Simulation summary

* BaV3O8 in P2_1/m, #11: HSE12 calculated electronic gap between occupied and empty levels 3.537 eV, highest spin moment of any atom 0.780 Bohr magnetons
* Cs2TlSb in Imm2, Te substituting for Sb, 1 in 9: PBEsol calculated electronic gap between occupied and empty levels 0.000 eV
* Ga5Al2P3Sb4 in Cm, #8: HSE06 calculated electronic gap between occupied and empty levels 0.194 eV, calculated width of the largest electronic gap close to E_F 0.209 eV
* In2Al4As3Sb3 in P1, #1: LDA (VWN) calculated electronic gap between occupied and empty levels 0.155 eV
* orthorhombic Cu2ZnGeS4, Ca replacing Cu, 1/8 substitution: PBEsol calculated electronic gap between occupied and empty levels 0.000 eV
* SnSi4C in P3m1, O substituting for C, 1 in 4: PBEsol calculated electronic gap between occupied and empty levels 0.000 eV
* wurtzite ZnS, Sb replacing Zn, doped with 25% antimony: LDA calculated electronic gap between occupied and empty levels 0.000 eV
* In2GaAlAs4 in I-42m, #121, neutral Ga on the Al site, simulation box of 40 atoms: PBEsol+D3(BJ) calculated electronic gap between occupied and empty levels 0.150 eV
* In2SSeTe, 2D slab: HISS calculated electronic gap between occupied and empty levels 0.142 eV
* hexagonal InGaO3 in P6_3/mmc, #194, Cu replacing Ga, 1/6 substitution: HSE06 calculated electronic gap between occupied and empty levels 2.267 eV
* Cu2HgSnTe4 in I-42m, #121, Mo replacing Cu, 1/8 substitution: HSE06 calculated electronic gap between occupied and empty levels 0.000 eV
* MgPbSSe in P-6m2, #187, Sb replacing S (next to 6 Mg), 1/8 substitution: M08-SO calculated electronic gap between occupied and empty levels 2.434 eV, net magnetic moment of the simulation cell (spin only) 1 Bohr magnetons, highest spin moment of any atom 0.478 Bohr magnetons
* SiSn in Imm2, neutral Si vacancy (site 4 of 5), 30-atom cell: revTPSS calculated electronic gap between occupied and empty levels 0.000 eV
* SrUSe2O8 in P-1, #2, F replacing O (site 5 of 8), 1/16 substitution: HSE06 calculated electronic gap between occupied and empty levels 2.354 eV, net magnetic moment of the simulation cell (spin only) 1 Bohr magnetons, highest spin moment of any atom 0.432 Bohr magnetons
* AgInZrTe3 in P-1, #2, S replacing Te (3-fold site), 1/18 substitution: LDA calculated electronic gap between occupied and empty levels 0.000 eV
* In2Ga3P2As3 in Cm, #8: PBEsol calculated electronic gap between occupied and empty levels 0.073 eV
* InAuZrTe3 in P-1, #2, Zn replacing In, 1/6 substitution: HSE06 calculated electronic gap between occupied and empty levels 0.000 eV
* pyrite-type PdN2: HSE06 (remark: doubtful: the k-points may have missed a band edge, or a crossing of bands) calculated electronic gap between occupied and empty levels 0.169 eV
* In4Se3S, neutral In vacancy (site 8 of 8) in a sheet, simulation box of 32 atoms: PBEsol+D3 calculated electronic gap between occupied and empty levels 0.020 eV
* HfSn3S8 in Pm, #6, Nb replacing Sn (site 2 of 3), 1/6 substitution: rVV10 calculated electronic gap between occupied and empty levels 0.000 eV
* YTlSeTe in P-6m2, #187, neutral Se vacancy, simulation box of 32 atoms: DD-RSH-CAM calculated electronic gap between occupied and empty levels 0.776 eV
* Ge5Si in P31m, #157: optPBE-vdW calculated electronic gap between occupied and empty levels 0.088 eV
* GaAl4N5 in Cm, #8, neutral F interstitial, simulation box of 50 atoms: DD-RSH-CAM calculated electronic gap between occupied and empty levels 0.000 eV, highest spin moment of any atom 0.186 Bohr magnetons
* TeOF2 in Pca2_1, #29, N replacing O, doped with 12.5% nitrogen: HSE06+D3(BJ) calculated electronic gap between occupied and empty levels 2.387 eV, net magnetic moment of the simulation cell (spin only) 1 Bohr magnetons, highest spin moment of any atom 0.724 Bohr magnetons
* chalcopyrite CuInS2, Tl replacing In, 1/8 substitution: PBEsol calculated electronic gap between occupied and empty levels 0.000 eV
* SnPt3S4Se4 in P3m1, neutral Se vacancy (site 2 of 4), 36-atom cell: r²SCAN+D3(BJ) calculated electronic gap between occupied and empty levels 0.114 eV
* Pb3Sn2S4Se in I4mm, #107, Sb replacing Sn (next to 2 S and 4 Se), 1/10 substitution: r2SCAN calculated electronic gap between occupied and empty levels 0.000 eV
* NiTi2O5 in Cmcm, #63, N replacing O (next to 1 Ni and 3 Ti), 1/30 substitution: HSE06 calculated electronic gap between occupied and empty levels 1.851 eV, net magnetic moment of the simulation cell (spin only) 11 Bohr magnetons, highest spin moment of any atom 1.725 Bohr magnetons
* SnPt4S3Se7 in P3m1, #156: HSE06+D3(BJ) calculated electronic gap between occupied and empty levels 0.135 eV, calculated width of the largest electronic gap close to E_F 0.559 eV
* Cu2ZnIn2S5 in P1, #1, Tl replacing In (site 1 of 2), 1/8 substitution: PBEsol calculated electronic gap between occupied and empty levels 0.000 eV
* In5Ga3As8 in Pm, #6, neutral As vacancy (site 5 of 8), simulation box of 32 atoms: HSE06 calculated electronic gap between occupied and empty levels 0.000 eV
* Bi3Te2Se in P-3m1, #164, neutral Se vacancy, simulation box of 36 atoms: HSE06 calculated electronic gap between occupied and empty levels 0.140 eV